Computed values

AlZnBa [P6̄m2, No. 187]
functional: DFT (r2SCAN)
L*: 75
a*: 10
b* value: 8
CIELAB chroma C*: 13